First-principles data

Within PBEsol, Al4NiPtCu2 [P4/mmm, tetragonal] is found to have a second-order elastic constant C33 of 183.3 GPa, a second-order elastic constant C44 of 106.1 GPa, a maximum phonon frequency at Γ (simulation cell) of 381.4 1/cm, an excess enthalpy over a mechanical mixture of P4/mmm Pt3NiAl4 and P4/mmm Cu3NiAl4 of -28.30 meV atom⁻¹, a Hill-averaged Poisson ratio of 0.343 and a longitudinal wave velocity of the polycrystalline aggregate of 5.500 km s⁻¹.
FeV3Ti2 [R-3m, rhombohedral] was studied in HSE12, where its second-order elastic constant C33 equals 353.4 GPa, its second-order elastic constant C44 equals 96.39 GPa and its Hill-averaged Poisson ratio equals 0.313.
Within PBEsol, CoIrTi4 [P4/mmm, tetragonal] is found to have a second-order elastic constant C33 of 250.2 GPa, a second-order elastic constant C44 of 92.79 GPa, a max. atomic spin moment m_s of 0.153 Bohr magnetons, a Hill-averaged Poisson ratio of 0.291, a longitudinal wave velocity of the polycrystalline aggregate of 5.850 km s⁻¹ and a S-wave velocity of the polycrystalline material of 3.175 km s⁻¹.
Sn2ZnHgSb4 [I-4, tetragonal] was studied in WC, where its second-order elastic constant C33 equals 65.21 GPa, its second-order elastic constant C44 equals 26.53 GPa and its Hill-averaged Poisson ratio equals 0.314.
Pd5Mo [P-62m, hexagonal] was studied in PBEsol, where its second-order elastic constant C33 equals 398.3 GPa, its second-order elastic constant C44 equals 40.70 GPa, its Hill-averaged Poisson ratio equals 0.370, its longitudinal wave velocity of the polycrystalline aggregate equals 5.151 km s⁻¹, its S-wave velocity of the polycrystalline material equals 2.338 km s⁻¹ and its Debye temperature derived from elastic moduli equals 321.7 K.
AsS2 [P-3m1] was studied in rev-vdW-DF2, where its second-order elastic constant C33 equals 41.86 GPa, its second-order elastic constant C44 equals 9.05 GPa and its Hill-averaged Poisson ratio equals 0.317.
Sc4FeAl3 [P4/mmm] was studied in PBEsol, where its second-order elastic constant C33 equals 105.5 GPa, its second-order elastic constant C44 equals 78.50 GPa, its Hill-averaged Poisson ratio equals 0.256, its longitudinal wave velocity of the polycrystalline aggregate equals 6.628 km s⁻¹, its S-wave velocity of the polycrystalline material equals 3.796 km s⁻¹ and its Debye temperature derived from elastic moduli equals 481.9 K.
LaB2 [P6/mmm, hexagonal] was studied in PBEsol, where its second-order elastic constant C33 equals 280.5 GPa, its second-order elastic constant C44 equals 124.8 GPa, its Hill-averaged Poisson ratio equals 0.250, its longitudinal wave velocity of the polycrystalline aggregate equals 5.970 km s⁻¹, its S-wave velocity of the polycrystalline material equals 3.447 km s⁻¹ and its Debye temperature derived from elastic moduli equals 480.6 K.
Within PBEsol, Au4Ag [I4/m] is found to have a second-order elastic constant C33 of 185.8 GPa, a second-order elastic constant C44 of 41.57 GPa and a Hill-averaged Poisson ratio of 0.415.
Within r2SCAN, CuCo2Mo [I4/mmm, tetragonal] is found to have a second-order elastic constant C33 of 348.7 GPa, a second-order elastic constant C44 of 146.9 GPa, a Hill-averaged Poisson ratio of 0.318, a longitudinal wave velocity of the polycrystalline aggregate of 6.367 km s⁻¹, a S-wave velocity of the polycrystalline material of 3.291 km s⁻¹ and a Debye temperature derived from elastic moduli of 484.3 K.
Ga6Hf10C [P-31m, trigonal] was studied in PBEsol, where its second-order elastic constant C33 equals 202.8 GPa, its second-order elastic constant C44 equals 78.68 GPa, its Hill-averaged Poisson ratio equals 0.259, its longitudinal wave velocity of the polycrystalline aggregate equals 4.433 km s⁻¹, its S-wave velocity of the polycrystalline material equals 2.528 km s⁻¹ and its Debye temperature derived from elastic moduli equals 319.2 K.
Al3CuNi2 [P4/mmm, tetragonal] was studied in PBEsol, where its second-order elastic constant C33 equals 203.0 GPa, its second-order elastic constant C44 equals 120.5 GPa and its Hill-averaged Poisson ratio equals 0.306.
Within PBEsol, AlTaZrC [P63mc, hexagonal] is found to have a second-order elastic constant C33 of 276.6 GPa, a second-order elastic constant C44 of 129.0 GPa and a Hill-averaged Poisson ratio of 0.218.
PbRaTeO6 [P312, trigonal] was studied in PBEsol, where its second-order elastic constant C33 equals 88.89 GPa, its second-order elastic constant C44 equals 30.72 GPa, its Hill-averaged Poisson ratio equals 0.322, its longitudinal wave velocity of the polycrystalline aggregate equals 4.149 km s⁻¹, its S-wave velocity of the polycrystalline material equals 2.127 km s⁻¹ and its Debye temperature derived from elastic moduli equals 274.9 K.
Within HSE06, CuAl2-type NiTa2 is found to have a second-order elastic constant C33 of 421.5 GPa, a second-order elastic constant C44 of 107.7 GPa, a Hill-averaged Poisson ratio of 0.317, a longitudinal wave velocity of the polycrystalline aggregate of 4.901 km s⁻¹, a S-wave velocity of the polycrystalline material of 2.536 km s⁻¹ and a Debye temperature derived from elastic moduli of 339.4 K.
Within PBEsol, PdZr6Se2 [P-62m, hexagonal] is found to have a second-order elastic constant C33 of 193.4 GPa, a second-order elastic constant C44 of 66.33 GPa, a Hill-averaged Poisson ratio of 0.301, a longitudinal wave velocity of the polycrystalline aggregate of 5.252 km s⁻¹, a S-wave velocity of the polycrystalline material of 2.801 km s⁻¹ and a Debye temperature derived from elastic moduli of 346.2 K.
PdIr4Nb5 [P4/mmm, tetragonal] was studied in PBEsol, where its second-order elastic constant C33 equals 443.3 GPa, its second-order elastic constant C44 equals 142.6 GPa, its Hill-averaged Poisson ratio equals 0.311, its longitudinal wave velocity of the polycrystalline aggregate equals 5.395 km s⁻¹, its S-wave velocity of the polycrystalline material equals 2.824 km s⁻¹ and its Debye temperature derived from elastic moduli equals 376.2 K.
Sn2Pb3MgSe6 [P3m1, trigonal] was studied in PBEsol, where its second-order elastic constant C33 equals 83.12 GPa, its second-order elastic constant C44 equals 44.74 GPa and its Hill-averaged Poisson ratio equals 0.275.
Within PBEsol, NiTaSi [R-3m, rhombohedral] is found to have a second-order elastic constant C33 of 301.1 GPa, a second-order elastic constant C44 of 56.46 GPa, a Hill-averaged Poisson ratio of 0.344, a longitudinal wave velocity of the polycrystalline aggregate of 5.246 km s⁻¹, a S-wave velocity of the polycrystalline material of 2.555 km s⁻¹ and a Debye temperature derived from elastic moduli of 347.6 K.
PtIrBa6 [R-3, rhombohedral] was studied in PBEsol, where its second-order elastic constant C33 equals 35.04 GPa, its second-order elastic constant C44 equals 10.17 GPa, its Hill-averaged Poisson ratio equals 0.258, its longitudinal wave velocity of the polycrystalline aggregate equals 2.288 km s⁻¹, its S-wave velocity of the polycrystalline material equals 1.308 km s⁻¹ and its Debye temperature derived from elastic moduli equals 121.3 K.
Within PBEsol, Ti2NbAl5 [I4/mmm] is found to have a second-order elastic constant C33 of 204.2 GPa, a second-order elastic constant C44 of 109.9 GPa, a Hill-averaged Poisson ratio of 0.238, a longitudinal wave velocity of the polycrystalline aggregate of 7.361 km s⁻¹, a S-wave velocity of the polycrystalline material of 4.317 km s⁻¹ and a Debye temperature derived from elastic moduli of 569.2 K.
Within PBEsol, RhCa2N2 [I4/mmm, tetragonal] is found to have a second-order elastic constant C33 of 244.5 GPa, a second-order elastic constant C44 of 46.79 GPa, a Hill-averaged Poisson ratio of 0.273, a longitudinal wave velocity of the polycrystalline aggregate of 5.916 km s⁻¹, a S-wave velocity of the polycrystalline material of 3.308 km s⁻¹ and a Debye temperature derived from elastic moduli of 440.8 K.
Within PBEsol, V4Cr5 [I4/mmm] is found to have a second-order elastic constant C33 of 446.9 GPa, a second-order elastic constant C44 of 57.04 GPa, a Hill-averaged Poisson ratio of 0.348, a longitudinal wave velocity of the polycrystalline aggregate of 6.973 km s⁻¹, a S-wave velocity of the polycrystalline material of 3.370 km s⁻¹ and a Debye temperature derived from elastic moduli of 494.8 K.
Within PBEsol, TlLi2AsS4 [I-42m, tetragonal] is found to have a second-order elastic constant C33 of 33.62 GPa, a second-order elastic constant C44 of 11.66 GPa, a Hill-averaged Poisson ratio of 0.301, a longitudinal wave velocity of the polycrystalline aggregate of 3.510 km s⁻¹, a S-wave velocity of the polycrystalline material of 1.874 km s⁻¹ and a Debye temperature derived from elastic moduli of 223.6 K.